First-principles data

crystal  space group  case  theory  remark  result  expt.
InGaAs2  Pmm2, no. 25  neutral vacant Ga site (site 1 of 2), 24-atom supercell, elemental reference states  r2SCAN+D3(BJ)-ATM  doubtful  E_f 3.60 eV  -
LiGaSi  F-43m  (110) surface, 16.4 Å film  PET-OMat-S+D3(BJ) (machine-learned potential)  -  E_surf 1.09 J m-2  -
La2Pt2SbP  P3m1, no. 156  neutral antisite P on the Pt sublattice (next to 3 Sb), periodic cell with 24 atoms  LDA  -  DOS near E_F (about ±0.4 eV) 0.486 states/eV per atom  -
α-UO3  P-3m1  (10-10) surface, 19.5 Å film  r2SCAN+D3(BJ)  -  electron affinity (EA) 5.60 eV  -
Cd5HgS5Se  Pm, no. 6  -  PET-OMAD-S (machine-learned potential)  -  G_H 15.93 GPa; E_Hill 43.80 GPa; maximum phonon frequency at Γ (simulation cell) 289.3 cm-1; excess enthalpy over a mechanical mixture of R3m Cd6S5Se and R3m Hg6S5Se -0.804 meV per atom; Voigt-Reuss-Hill Poisson ratio ν_VRH 0.375; polycrystalline longitudinal elastic wave velocity v_l 3.817 km s⁻¹  -
CuGe3As4  Pmn21, no. 31  -  PET-OMat-S (machine-learned potential)  without LO-TO splitting  highest Γ-point phonon frequency 246 cm-1  -
CoPd4Al5  P4/mmm, no. 123  (101) facet, 11.6 Å thin film  optPBE-vdW  -  DOS near E_F (about ±0.2 eV) 0.407 states/eV per atom; spin polarisation of the electronic states near the Fermi level 4.02 %; largest single-site spin moment (m_max) 0.250 μB  -
Ag3SiTe4  I-42m, no. 121  Ga substitutional on Si, 1 out of 5  PBEsol  -  substitution energy -0.39 eV  -
BaIr8P4  I4/m, no. 87  (110) facet, 14.6 Å thin film  PBEsol  -  work function φ 5.26 eV  -
cadmoselite (CdSe)  -  Ti substitutional on Cd, doped with 5.56% titanium  HSE06  -  computed largest E_g near the Fermi energy 1.276 eV; largest single-site spin moment (m_max) 1.578 μB  undoped CdSe (α, P63mc): band gap 1.74 eV (298 K)
InAl2P3  Cc, no. 9  S substitutional on P (site 3 of 3), 1 out of 24  PET-MAD-S 1.6 (machine-learned potential)  -  substitution energy -0.62 eV  -
NdTe3  Cmcm, no. 63  2D form, 1 ML  HSE06+D3(BJ)  doubtful: this k-mesh is coarse for a metal  work function φ 5.19 eV  -
Ba6PtNi  P-31c, no. 163  -  r2SCAN  -  formation energy from the elements -0.25 eV/atom  -
RuAgSn4  Fmmm, no. 69  neutral interstitial Ru, periodic cell with 24 atoms  vdW-DF2  -  DOS near E_F (about ±0.4 eV) 0.377 states/eV per atom  -
RbO4Br  Pnma, no. 62  -  MACE-MPA-0 (machine-learned potential)  -  average volume per atom 19.9 Å³ per atom  -
Ti3TaSn2  P-3m1, no. 164  (10-10) facet, 12.1 Å thin film  HSE06  -  computed band gap E_g 0.00 eV  -
Mo2Pd10CuAg3  Amm2  -  EAM (force field)  -  G_H 35.27 GPa; E_Hill 97.91 GPa; maximum phonon frequency at Γ (simulation cell) 208.4 cm-1; excess enthalpy over a mechanical mixture of I4/mmm MoPd5Ag2 and I4/mmm MoPd5Cu2 5.196 meV per atom; Voigt-Reuss-Hill Poisson ratio ν_VRH 0.388; polycrystalline longitudinal elastic wave velocity v_l 4.177 km s⁻¹  -
ScZrGa4  Imm2, no. 44  (010) facet, 9.8 Å thin film  rev-vdW-DF2  -  DOS near E_F (about ±0.2 eV) 0.480 states/eV per atom  -
WCrB  Immm, no. 71  -  PBEsol  -  DOS near E_F (about ±0.4 eV) 0.515 states/eV per atom  -
SiO2  Ama2, no. 40  H substitutional on O (site 1 of 3), 1 out of 32  DD-PBE0  -  computed ε(lowest unoccupied) − ε(highest occupied) 4.945 eV; net magnetic moment of the simulation cell (spin only) 1 μB; largest single-site spin moment (m_max) 0.101 μB  -
CoCu6Al  R-3m  (11-20) surface, 8.0 Å film  r2SCAN  -  work function φ 4.82 eV  -
MnGa2  P4/mmm, no. 123  Mo substitutional on Mn, doped with 12.5% molybdenum  r2SCAN  -  DOS near E_F (about ±0.4 eV) 0.418 states/eV per atom; spin polarisation of the electronic states near the Fermi level -6.22 %; net magnetic moment of the simulation cell (spin only) 15.56 μB; largest single-site spin moment (m_max) 2.944 μB  -
Au2Sn3  R-3c, no. 167  Ag substitutional on Au, 1 out of 12  PBEsol  -  substitution energy 0.56 eV  -
LiYPo2  R-3m, no. 166  neutral vacant Y site, periodic cell with 28 atoms  r2SCAN  -  largest single-site spin moment (m_max) 0.094 μB  -
Nb6NiCu  I4/mmm  -  N12  -  DOS near E_F (about ±0.2 eV) 1.091 states/eV per atom  -
Y2Pd6B  Fm-3m  neutral Y vacancy, 36-atom cell  HSE06  -  DOS near E_F (about ±0.4 eV) 0.357 states/eV per atom  -
BaPd6Ge4  P-6m2  -  r2SCAN  -  a-axis lattice constant 7.275 Å; cell length c 4.155 Å  -
Pt3CuAl8  C2/m, no. 12  Au substitutional on Pt (site 2 of 2), 1 out of 9  PBEsol  -  DOS near E_F (about ±0.4 eV) 0.364 states/eV per atom  -
Rb5CuSb2  R-3m, no. 166  Ba substitutional on Rb (next to 8 Rb and 6 Sb), 1 out of 20  PBEsol  -  a-axis lattice constant 6.143 Å; cell length c 28.52 Å; average nearest-neighbor distance at the 14-coordinate dopant site 4.082 Å; ΔV_atom/V_atom 0.729 %  -
BaTeSeS  Pmm2, no. 25  -  r2SCAN  -  DOS near E_F (about ±0.4 eV) 0.188 states/eV per atom; excess enthalpy over a mechanical mixture of P4mm BaTeSe2 and P4mm BaTeS2 13.30 meV per atom  -
In2NAs  P1, no. 1  neutral interstitial As, 24-atom supercell, elemental reference states  HSE06  doubtful: it includes the strain energy of another functional's geometry  E_f 2.55 eV  -
NaGdSe2  R-3m, no. 166  S substitutional on Se, doped with 7.14% sulfur  r2SCAN  -  computed largest E_g near the Fermi energy 1.964 eV; computed ε(lowest unoccupied) − ε(highest occupied) 1.964 eV  -